an uncharged 180° domain wall in an SnS-type monolayer of SnSe, at +2% strain along the armchair axis with the other axis held, started between two rows, two walls per 6 cells / r2SCAN+rVV10 (remark: not checked against measurements; the wall may be at a saddle, and functionals differ widely) / domain wall energy (negative if stripe domains are favored) 60.36 meV/Å / peak polar displacement between the walls normalised to that of the uniformly polarised layer 0.94
an uncharged 180° domain wall in an NbOI2-type monolayer of NbOBr2, at +2% strain along the metal-oxygen chain axis with the other axis held, started within a pair of chains, two walls per 4 cells / r2SCAN+rVV10 (remark: not checked against measurements; the wall may be at a saddle, and functionals differ widely) / domain wall energy (negative if stripe domains are favored) 1.82 meV/Å / wall width (from the steepest gradient between rows) 3.0 Å / peak polar displacement between the walls normalised to that of the uniformly polarised layer 1